Computed values

DFT (PBEsol) run on Au3Si4P4H (R3m) finished: total magnetic moment per atom = 0.00 μB/atom
DFT (PBEsol) run on Ga₄Rh₃Fe (Im-3m) finished: total magnetic moment per atom = 0.00 μB/atom
hybrid DFT (HSE06) run on Ga₃Ba₃N₅ (C2/c) finished: total magnetic moment per atom = 0.00 μB/atom
DFT (r2SCAN) run on Ca2Al3Zr14N19 (R3m) finished: total magnetic moment per atom = 0.00 μB/atom